Simulation summary

Task: estimate the HSE result for a neutral Sc-on-Sr antisite in Sr2ScRuO6 (R-3) (30-atom cell) (remark: not the ground state).
Answer: calculated gap between filled and empty levels 0.000 eV, net spin moment of the cell 8 μB and largest spin moment on one atom 1.729 μB

Task: estimate the HSE result for KRhSeS (C2/m, No. 12).
Answer: volume 21 Å³ per atom

Q: What does GGA-PBEsol give for a (100)-oriented ScCoNiGe₂ surface (I4̄m2, No. 119) (7.6 Å film)?
A: The mean distance to the nearest neighbour is 2.330 Å, the distance between the film's outermost nuclei is 6.266 Å and the shortest distance between two atoms is 2.219 Å.

Task: estimate the HSE12 result for a (110)-oriented Pd₂NiAu surface (P4/mmm, No. 123) (3.9 Å film).
Answer: largest spin moment on one atom 1.638 μB